tetragonal As₂Ir₂Sr in No. 139 was studied in DFT-PBEsol, where its lowest optical phonon frequency at Γ (imaginary shown as negative) equals 89.69 cm^-1.
Within LAK, monoclinic LaPd in No. 11 is found to have a near-Fermi-level density of states (DOS, window half-width ≈ 0.4 eV) of 0.746 states/eV per atom.
Pt3In2 in P63/mmc was studied in r2SCAN+rVV10 (remark: doubtful), where its near-Fermi-level density of states (DOS, window half-width ≈ 0.4 eV) equals 0.201 states/eV per atom.
Within DFT-PBEsol, trigonal Cu₂Rh in No. 164 is found to have a near-Fermi-level density of states (DOS, window half-width ≈ 0.2 eV) of 0.796 states/eV per atom and an average electron speed at the Fermi level of 3.923 10⁵ m/s.